Computed values

* hydroxylated α-Al₂O₃(0001) slab bearing 15.3 bridging OH per square nanometer of surface, band of the rock of CH3 bonded to C (mixed with the bend of OH bonded to two Al; 5 modes per cell) at the reacting site after the step Ru(dmbd)(CO)3 → Ru(dmbd)(CO)2* + CO (dmbd = 2,3-dimethylbutadiene), cell area 1.4 nm²: rev-vdW-DF2 (remark: not checked against measurements; the product may have lower forms) IR intensity per cell with the field normal to the surface 26 km/mol
* InAs(111)B-2×2 free of foreign adsorbates, reaction Sb(CH3)3(g) → Sb(CH3)2* + CH3* (dissociative adsorption) at two atoms of one trimer (bare As and bare As), 1.92 nm² surface cell: HSE06-D3(BJ)//r2SCAN+rVV10 (remark: not checked against measurements; other bonds change too) energy of reaction, from isolated reactants to product -0.21 eV
* P on Si's site with added H near the interface of pseudomorphic Si0.5Ge0.5 on Si(001), 3.4 Å deep in Si, measured from interface 1: TASK (remark: one site in one model; shallow levels aren't counted; the passivant doesn't stay bonded at the defect; its depth differs with its charge) equilibrium defect charge state across the full band gap of Si₀.₅Ge₀.₅ 0.00 e
* cleavage of the Ge(OH)-Ge back bond (the Ge-Ge bond) by aqueous HF₂⁻ at a corner of a ten-atom Ge cluster capped with H, representing a Ge(111) face, plus 3 explicit H2O, etchant conc. 1 M, proceeding associatively: LC-ωPBE-D3(BJ)/SMD//B3LYP-D4 (remark: this method missed its lab check; no saddle was found, so a constrained structure stands in for it) ΔG(TS2) vs. separated reactants (Ge-Ge breaks, H transfer, 25 °C) 143.8 kJ mol⁻¹
* initially bare Si(111), with adatoms and rest atoms (2×2), after adsorbing 7.8 Cl per nm², reaction Cl(g) → Cl(surface), 1.53 nm² cell: RPBE//r2SCAN+rVV10 (remark: r2SCAN+rVV10 missed its lab check on metals; a rebuilt layer, which a real surface needn't reach) cumulative average reaction energy up to this coverage, starting from zero -3.50 eV
* SiO₂ (amorphous, low density), reaction Si-O + NH3 → Si-NH2 + H-O of one molecule with one Si-O bond, before the reactant molecule is introduced, at a 1.63 Å bond chosen as representative, target Si bound to 4 O, leaving-group O shared by 2 Si with a bridging angle of 127°: r2SCAN+rVV10 (remark: the glass is a bond-switching model) net charge on the attacked Si by Bader partitioning 3.26 e, Bader charge of the leaving oxygen -1.62 e
* gas-phase protonolysis TS for SiHCl₃ + HBr → SiHBrCl₂ + HCl, reaction path with spin multiplicity 1: ωB97X-D3(BJ) length of the developing hydrogen–chlorine bond 1.40 Å, Mayer bond order of the forming H-Cl bond 0.68
* monoclinic HfO2 (P21/c), Ba on Hf's site next to interstitial Cu, in its lowest form at each charge: DFT-HSE06 (remark: not checked against measurements) ΔE^f (q = -1, EF = Ev, hydrostatic, ΔV/V0 = -1.5%) 441 meV, ΔE^f (q = -1, EF = Ev, hydrostatic, ΔV/V0 = +1.5%) -466 meV, strain-induced shift in formation energy under +2% in-plane biaxial strain on (001), q = -1, EF = E_VBM -1020 meV, change in defect formation energy at -1% strain under uniaxial stress along [100], charge state -1, Fermi level at the VBM 185 meV, change in defect formation energy at +1% strain under uniaxial stress along [100], charge state -1, Fermi level at the VBM -196 meV
* zinc-blende AlAs (#216), hydrogen-vacancy pair (Hᵢ–V_As), charge +2, atom: Al with 1 H at 1.66 Å and 3 As at 2.46 to 2.47 Å, 1.7 Å from the defect: r2SCAN ΔSCF (remark: such values missed their lab check, which had only other elements; one k-point can split like atoms by about 0.3 eV) binding-energy shift of the Al 2p photoemission peak from its position in the defect-free material 0.47 eV, Al 2p initial-state CLS vs. defect-free bulk 0.35 eV, final-state contribution to the Al 2p core-level shift relative to the perfect crystal 0.12 eV
* non-polar Pbcn phase of Hf₀.₅Zr₀.₅O₂ with 6.25% of the cations replaced by Mg and 6.25% by W, no applied stress, one SQS realization with cell contents Hf₁₄Zr₁₄Mg₂W₂O₆₄: DFT-r2SCAN (remark: not checked against measurements) calculated energy band gap (counting any defect levels) 3.32 eV
* surface reaction N₂H₄(ads) → 2 NH₂(ads) on Ir(111) with 1.9 preadsorbed Cp ligands per nm², surface cell area 1.61 nm²: optB88-vdW//rev-vdW-DF2 (remark: the same calculation in rev-vdW-DF2 missed its lab check on clean surfaces' barriers; the layer has a lower arrangement that the search missed; the clean surface's cell may differ in width) change in transition-state energy from the clean surface, with both energies relative to the gas 0.47 eV
* La interstitial in a-Al₃O₃N, in charge state +3, mean value across supercells: r2SCAN+rVV10 on r2SCAN geometries (remark: not checked against measurements; a learned potential made the glass) Em (10 Å, from lowest-energy site) 4.74 eV
* the reaction SiH3N(CH3)2* → N(CH3)2* + SiH3* on Si-terminated PtSi(011) (axes b < a < c) precovered with 3.8 N(CH3)2 per nm², 1.58 nm² cell: harmonic transition-state theory on rev-vdW-DF2 (remark: this method missed its lab check on clean surfaces' barriers; may be too fast, as any rise to the separated fragments isn't counted) log10 of the forward rate constant in s⁻¹ at 200 °C 8.0, log10 of the forward rate constant in s⁻¹ at 300 °C 8.9, log10 of the forward rate constant in s⁻¹ at 400 °C 9.5
* isolated Ni atom adsorbed at the B-type ledge of Zr(0001) (triangular microfacet geometry): transition-state theory on RPBE with PBEsol's prefactor (remark: the same calculation in r2SCAN+rVV10 missed its lab check on barriers; the adatom is metastable, as it's lower once it enters or rearranges the surface; the program warned about an electronic state; the slab's magnetism may be an artefact) single-path hop rate of a step-attached adatom along the step foot at 25 °C 9.4e+10 s⁻¹
* In₂O₃ in the amorphous state, In atom (bonded to 5 O; 4.00 Å from the defect) at interstitial H (charge -1; as a hydroxyl; nearest metals In at 2.6 Å, In at 2.7 Å, In at 2.7 Å, In at 2.7 Å and In at 2.9 Å): DFT-r2SCAN (remark: such values missed their lab check, which had only other elements; a learned potential made the glass; it may ionize in a larger cell; metals trap two of the electrons, and in HSE06 such forms are almost never as stable as charge +1) ¹¹⁵In C_Q -116 MHz, EFG tensor asymmetry 0.86
* 2H-phase MoSe₂ (P63/mmc) with 2.08% Si-for-Se substitution (dopant concentration 6.7×10²⁰ cm⁻³), non-SOC calculation, bulk layered phase, ordered array of charge-neutral dopants, undoped lattice constants from r2SCAN+rVV10: HSE06 on r2SCAN+rVV10 geometries (remark: not checked against measurements; other states lie between the host-like edges) calculated bandgap shift upon doping, measured between the host-like band edges 0.066 eV, calculated bandgap from the top of the filled bands to the bottom of the empty bands in the doped cell, on the sampled k-mesh 1.109 eV